HSE06 run on CrCu7 [Fm-3m, cubic] finished: density of states within about 0.2 eV of the Fermi energy = 0.251 states/eV per atom, spin polarisation in the vicinity of the Fermi level = -36.79 %, G_Hill = 48.56 GPa, E_VRH = 127.9 GPa, C11 = 148.0 GPa, C12 = 100.4 GPa
r2SCAN run on MnNi5RhTa [Pmmm, orthorhombic], +0.8% uniaxial strain along [010] finished: density of states within about 0.2 eV of the Fermi energy = 0.658 states/eV per atom, spin polarisation in the vicinity of the Fermi level = -37.16 %, maximum local spin moment = 3.824 μ_B, energy relative to the unstrained structure = 0.675 meV atom⁻¹, uniaxial tensile stress (negative in compression) = 2.107 GPa
r2SCAN run on InS [Fm-3m, cubic], at 1.5 GPa finished: density of states within about 0.2 eV of the Fermi energy = 0.459 states/eV per atom, average v_F = 8.100 10⁵ m/s, enthalpy with the I4/mmm phase taken as zero = 127.1 meV atom⁻¹
HSE03 run on IrPt3Si4Zr2 [P-4m2, tetragonal] finished: density of states within about 0.2 eV of the Fermi energy = 0.140 states/eV per atom
LDA run on CeCoSi [P4/nmm, tetragonal], +1.5% uniaxial strain along [001] finished: density of states within about 0.2 eV of the Fermi energy = 2.392 states/eV per atom, spin polarisation in the vicinity of the Fermi level = 56.70 %, maximum local spin moment = 0.511 μ_B
HSE06 run on Ti5RuFe4 [P4/mmm] finished: density of states within about 0.2 eV of the Fermi energy = 0.114 states/eV per atom
TASK run on In2PdY6 [P-62m, hexagonal], +2.4% shear strain between [1-100] and [11-20] finished: density of states within about 0.2 eV of the Fermi energy = 1.093 states/eV per atom
r2SCAN run on NV2 [P4_2/mnm, tetragonal] finished: density of states within about 0.2 eV of the Fermi energy = 0.861 states/eV per atom
r2SCAN run on FePtNi3 [Imm2], on the lattice of FeCoNi3 finished: density of states within about 0.2 eV of the Fermi energy = 0.761 states/eV per atom, spin polarisation in the vicinity of the Fermi level = -61.70 %, maximum local spin moment = 3.006 μ_B
HSE06 run on Ge4Pt3Si [Pm, monoclinic] finished: density of states within about 0.2 eV of the Fermi energy = 0.235 states/eV per atom
PBEsol run on AlRu9 [P-6m2, hexagonal] finished: density of states within about 0.2 eV of the Fermi energy = 0.773 states/eV per atom
r2SCAN run on Bi2In [P6/mmm, hexagonal], -0.8% uniaxial strain along [1-100] finished: density of states within about 0.2 eV of the Fermi energy = 0.498 states/eV per atom
r2SCAN-L run on orthorhombic BCr finished: density of states within about 0.2 eV of the Fermi energy = 0.657 states/eV per atom, average v_F = 3.348 10⁵ m/s
PBEsol run on AlMn3Ta2 [Cmmm, orthorhombic], -1.2% biaxial strain in the (001) plane finished: density of states within about 0.2 eV of the Fermi energy = 0.746 states/eV per atom, spin polarisation in the vicinity of the Fermi level = -70.31 %, maximum local spin moment = 0.756 μ_B, energy relative to the unstrained structure = 5.144 meV atom⁻¹, ⟨σ_∥⟩ (tension positive) = -5.050 GPa
SCAN run on CdLiYb [P-6m2, hexagonal] finished: density of states within about 0.2 eV of the Fermi energy = 0.673 states/eV per atom
TPSS run on Co6PtRh [P-6m2, hexagonal] finished: density of states within about 0.2 eV of the Fermi energy = 0.768 states/eV per atom, spin polarisation in the vicinity of the Fermi level = -51.44 %, maximum local spin moment = 1.743 μ_B
r2SCAN+D3(BJ) run on AsTe [Fm-3m, cubic], -1% uniaxial strain along [001] finished: density of states within about 0.2 eV of the Fermi energy = 0.464 states/eV per atom, average v_F = 16.09 10⁵ m/s, energy relative to the unstrained structure = 1.156 meV atom⁻¹, uniaxial tensile stress (negative in compression) = -1.513 GPa
PBEsol run on AsAuSe [P2_1/m, monoclinic], at 4.5 GPa (remark: doubtful) finished: density of states within about 0.2 eV of the Fermi energy = 0.339 states/eV per atom
TM run on Al5Co2Ta [I4/mmm, tetragonal] finished: density of states within about 0.2 eV of the Fermi energy = 0.178 states/eV per atom
LDA run on Al2CuPt3 [P3m1, trigonal], on the lattice of Ni3CuAl2 finished: density of states within about 0.2 eV of the Fermi energy = 0.435 states/eV per atom
TASK run on Cu2FePd [I-4m2, tetragonal] finished: density of states within about 0.2 eV of the Fermi energy = 0.710 states/eV per atom, average v_F = 2.910 10⁵ m/s, spin polarisation in the vicinity of the Fermi level = -69.68 %, maximum local spin moment = 3.439 μ_B
PBEsol run on FeIr3 [I4/mmm, tetragonal] finished: density of states within about 0.2 eV of the Fermi energy = 1.089 states/eV per atom, average v_F = 3.855 10⁵ m/s, spin polarisation in the vicinity of the Fermi level = 6.65 %, G_Hill = 188.1 GPa, E_VRH = 465.8 GPa, C11 = 460.9 GPa
LDA run on NbSe2 [R3m, rhombohedral] finished: density of states within about 0.2 eV of the Fermi energy = 0.723 states/eV per atom
LDA run on TaMoRuRh5 [Pmm2], on the lattice of TaMoRuCo5 finished: density of states within about 0.2 eV of the Fermi energy = 0.465 states/eV per atom
mBEEF run on InCoS2 [R-3m], on the lattice of AuCoS2 finished: density of states within about 0.2 eV of the Fermi energy = 0.218 states/eV per atom, average v_F = 4.857 10⁵ m/s
TM run on Au3Ni5 [I-4m2] finished: density of states within about 0.2 eV of the Fermi energy = 1.260 states/eV per atom, spin polarisation in the vicinity of the Fermi level = -73.09 %, maximum local spin moment = 0.581 μ_B
vdW-DF3-opt2 run on V3B2 [P4/mbm], +0.8% biaxial strain in the (001) plane finished: density of states within about 0.2 eV of the Fermi energy = 0.386 states/eV per atom, energy relative to the unstrained structure = 2.224 meV atom⁻¹, ⟨σ_∥⟩ (tension positive) = 4.424 GPa
MGGAC run on Ag2Au6Mn [C2/m, monoclinic], +2.4% biaxial strain in the (100) plane, other dimensions held finished: density of states within about 0.2 eV of the Fermi energy = 0.285 states/eV per atom, spin polarisation in the vicinity of the Fermi level = 1.15 %, maximum local spin moment = 4.333 μ_B
HSE06 run on B2 RhTi finished: density of states within about 0.2 eV of the Fermi energy = 0.869 states/eV per atom, average v_F = 5.992 10⁵ m/s
optB88-vdW run on ζ′-Au5Sn, +3% biaxial strain in the (0001) plane (remark: doubtful: the k-mesh, or the interpolation on it, may be too coarse) finished: density of states within about 0.2 eV of the Fermi energy = 0.346 states/eV per atom
r2SCAN+rVV10 run on AgCu2Ni3Sn2 [R3m, rhombohedral] finished: density of states within about 0.2 eV of the Fermi energy = 0.454 states/eV per atom
WC run on AlCoCu [I4mm, tetragonal], -0.75% uniaxial strain along [100] finished: density of states within about 0.2 eV of the Fermi energy = 0.491 states/eV per atom, average v_F = 3.842 10⁵ m/s